bare NiAl(110), surface Ni atom (bonded to 6 Al and 3 Ni, and to S of the adsorbate; 0.1 Å above the adsorbate-free surface's top heavy atom) beside reacted SF6 (split into F3S (on Ni) and 3 × F (on Al)), coverage 1.08 per nm² / r²SCAN ΔSCF on r²SCAN+rVV10 geometries (remark: its lab check passed, but had no case like this; other products may be lower) / E_B(Ni 2p3/2) (E_F = 0, calibrated to one experimental line) 853.82 eV / binding energy offset of the nickel 2p3/2 photoemission peak from the substrate's own peak 0.94 eV / initial-state term of ΔE_B(Ni 2p3/2) relative to the substrate line 0.99 eV / final-state (screening) contribution to the Ni 2p3/2 binding energy shift from the substrate line -0.05 eV
adlayer of acac on Cu(111), 1.41 nm² cell, acac: acetylacetonate / RPBE//rev-vdW-DF2 (remark: not checked against measurements) / average formation energy ΔE_form per adsorbed species at 5.0 adsorbates/nm², with gaseous CH4, H2O and H2 as references 8.05 eV
exchange reaction Ni(CH2CHCH2)2(g) + AlH3(g) → NiH(CH2CHCH2)(g) + AlH2(CH2CHCH2)(g) / ωB97M-V//ωB97X-D3(BJ) (remark: not checked against measurements) / enthalpy of reaction at 298 K 109.4 kJ mol⁻¹ / reaction free energy ΔG at 100 °C and 1 bar 90.8 kJ mol⁻¹ / reaction free energy ΔG at 200 °C and 1 bar 85.7 kJ mol⁻¹ / reaction free energy ΔG at 300 °C and 1 bar 80.5 kJ mol⁻¹ / reaction free energy ΔG at 400 °C and 1 bar 75.4 kJ mol⁻¹
the gas-phase reaction Al(iPr-amd)Cl2 → AlCl2 + iPr-amd, iPr-amd: N,N'-diisopropylacetamidinate / a collision-limit estimate on ωB97M(2)//PBE0-D3(BJ) with Lindemann falloff (remark: not checked against measurements) / log10 of the upper limit to the rate constant in s⁻¹ at 300 °C in 100 Pa of N2 -28.0
a single Rh adatom at an A step (with a square microfacet), with Ta in every second site of its edge, of Rh(111) / RPBE (remark: the same calculation in r2SCAN+rVV10 missed its lab check on barriers; the added element's arrangement is assumed) / upper-terrace diffusion barrier (hopping) 0.208 eV / step-edge diffusion barrier (hopping along the step's foot) 0.949 eV / energy barrier for an adatom at the upper step edge to hop down to the lower terrace 0.490 eV / step-edge (Ehrlich–Schwoebel) barrier for interlayer hopping, descent saddle minus terrace saddle -0.394 eV / step-edge exchange barrier for downward transport, referenced to the adatom at the upper edge 0.566 eV / E_ES (exchange), descent saddle relative to terrace saddle -0.318 eV
tetragonal SrTiO3, complex of an interstitial H atom and a Sr vacancy defect, charge 0, spin 1/2, about C1 symmetry, nucleus: Sr with 12 O at 2.56 to 2.93 Å, 2.93 Å from the atom with the most spin / DD-PBE0 on HSE06 geometries (remark: this charge is never the stable one; some of the distortion may be the host's own; the isotropic part lacks core polarization) / a_iso(⁸⁷Sr) 3.75 MHz / b(⁸⁷Sr) (hyperfine convention A∥ = a + 2b) -0.15 MHz
a-InGaZnO4, O atom (bonded to 1 Ga and 3 Zn; 2.79 Å from the defect) at interstitial H (charge -1; as H on metal; nearest metals In at 1.8 Å, Zn at 2.0 Å, Ga at 2.9 Å, Ga at 3.0 Å and Ga at 3.2 Å) / DFT (r2SCAN) (remark: such values missed their lab check; a learned potential made the glass; usually not the lowest form at this charge; includes a lasting rearrangement of the glass) / oxygen-17 quadrupolar coupling C_Q -2.98 MHz / quadrupolar asymmetry parameter η_Q 0.59
Si(100)-(2×1), with one H on each dimer atom versus amorphous SiO2 with 4.1 OH per nm², initial uptake of (1,3-cyclohexadiene)(p-cymene)ruthenium with no inhibitor, precursor at 10 Pa / transition-state theory on optB88-vdW//r²SCAN+rVV10 (no better than guessing on published processes) (remark: r2SCAN+rVV10 missed its lab check on sticking probabilities; first steps on ideal surfaces, not a film's selectivity; one patch of a glass that a learned potential made; the limits are for a further step that takes 1 s or no time; the slab has a lower form; this approach missed its lab check on selectivity; uptake on H-terminated Si is rough; uptake on SiO2 may be too low) / decadic logarithm of the rate of uptake on H-terminated Si normalised to that on SiO2 (lower bound, 150 °C) -10.3 / decadic logarithm of the rate of uptake on H-terminated Si normalised to that on SiO2 (lower bound, 250 °C) -9.5 / decadic logarithm of the rate of uptake on H-terminated Si normalised to that on SiO2 (lower bound, 350 °C) -8.4 / upper limit of log10 selectivity (ratio of uptake rates) for H-terminated Si over SiO2 at 150 °C -3.0 / upper limit of log10 selectivity (ratio of uptake rates) for H-terminated Si over SiO2 at 250 °C 0.4 / upper limit of log10 selectivity (ratio of uptake rates) for H-terminated Si over SiO2 at 350 °C 2.2
wurtzite AlN in P63mc, Sr on the Al site, in its lowest form at each charge / DFT (r2SCAN) (remark: not checked against measurements) / acceptor level (-/0) above E_v 0.87 eV / pressure dependence of the (0/-1) level above E_V, d(E_T − E_V)/dP 4 meV/GPa / pressure dependence of the (0/-1) level depth below E_C, d(E_C − E_T)/dP 38 meV/GPa
bare TiN(100) slab, reaction MoCl5 → MoCl4* + Cl* at a full inhibitor layer of ethanol (bound by EtOH → C2H5O* + ½ H2; 6.7 per nm²), 1.78 nm² cell / r²SCAN+rVV10 (remark: an unconfirmed saddle) / interatomic distance between the reacting molybdenum and chlorine atoms at the transition state 2.79 Å / interatomic distance between the reacting chlorine and titanium atoms at the transition state 2.47 Å
SiO2 on polar GaN surfaces, Si atom (bonded to 4 O at 1.58 to 1.68 Å; 2.4 Å from the defect's centre; 2.4 Å into the amorphous SiO2 from the interface at the N face (000-1) of GaN) at interstitial H (charge +1; 3.6 Å into the amorphous SiO2 from the interface at the N face (000-1) of GaN) in a stack / hybrid DFT (HSE06) (remark: one small model of the interface) / Si IAO charge (ground state) 1.80 e
cubic BP, Sn on the P site / r²SCAN with HSE06 band edges (remark: unreliable, as a larger cell changes the relaxation energy greatly; this method missed its lab check on levels) / average phonon energy for electron capture in charge state 0 85 meV